Simulation summary

When LaAuO₃ [R-3c] is calculated with GGA-PBEsol (remark: without LO-TO splitting), the maximum zone-center phonon frequency (no LO-TO splitting) is 533 cm-1.
When ordered Ta₀.₅Nb₀.₅As₂ [Cm] (uniaxial [001] strain of -1.5%) is calculated with GAM, the V/N is 17.7 Å^3/atom.
We ran DFT-LDA on MoCoP [P-62m] (remark: doubtful: it includes the strain energy of another functional's geometry) and found that its formation energy is -0.74 eV atom⁻¹.
When Rb₃AuBr₂ [I4/mmm] is calculated with GGA-PBEsol, the V/N is 40.3 Å^3/atom.
We ran MACE-MPA-0 (machine-learned potential) on RbScZnBr6 [P312] (remark: without LO-TO splitting) and found that its maximum zone-center phonon frequency (no LO-TO splitting) is 251 cm-1.
We ran GGA-PBEsol on YCd₂SbO₆ [R3] and found that its V/N is 13.1 Å^3/atom.
We ran r²SCAN+D3(BJ)-ATM on Sc₃Ti₃W₂Zn₄ [I4/mmm] and found that its V/N is 16.9 Å^3/atom.
When Ti₄Ni₄In₂SbAs [I-4] is calculated with r²SCAN+rVV10, the V/N is 16.4 Å^3/atom.